Computed values

DFT (r2SCAN) gives tetragonal V5IrPt4 (space group P4/mmm, no. 123) a net moment of 0.00 μB/atom. r²SCAN+U gives Li2MnF4 (space group P4322) an energy above hull of 34 meV/atom and a density of 3.16 g/cm³. hybrid DFT (HSE06) predicts that NH4Y(C2O4)(SO4)·H2O (space group P21/c) has a calculated least direct gap of 5.23 eV and a calculated band gap with spin-orbit coupling of 5.23 eV. DFT (r2SCAN) predicts that tetragonal Y2Pd3ZnSn4 (space group P-4m2, no. 115) has a states at the Fermi level per eV per atom of its element (Y 4d) of 0.60, a states at the Fermi level per eV per atom of its element (Pd 4d) of 0.19, a states at the Fermi level per eV per atom of its element (Zn 3d) of 0.011, a states at the Fermi level per eV per atom of its element (Sn 5s) of 0.062 and a states at the Fermi level per eV per atom of its element (Sn 5p) of 0.36. r²SCAN+rVV10 gives triclinic C28H32N2O4S4 (space group P-1, no. 2) an electron mass (at 3° from b) of 9.5 m_e, an electron mass (at 14° from a) of 16 m_e and an electron mass (at 3° from the normal to the ab plane) of 48 m_e. DFT (r2SCAN) gives tetragonal Ca2Ir4Ga3Sn (space group P-4m2, no. 115) (remark: metallic, and in good metals electrons carry most of the heat) a bulk over shear modulus of 4.04, a longitudinal sound speed of 4.05 km/s, a transverse sound speed of 1.75 km/s, a mean sound speed of 1.97 km/s, a Debye temperature of 220 K and a minimum lattice thermal conductivity of 0.59 W/(m K). DFT (r2SCAN) predicts that orthorhombic CuInHfSe3 (space group Cmcm, no. 63) has a shear modulus of 22.5 GPa, a Young's modulus of 56.6 GPa, a Poisson ratio of 0.26, a density of 7.05 g/cm³, a hydrostatic bulk modulus of 36.9 GPa and a universal anisotropy index of 2.2. hybrid DFT (HSE06) predicts that monoclinic Ca3CePu2N6 (space group C2/m, no. 12) has a calculated least direct gap of 1.34 eV.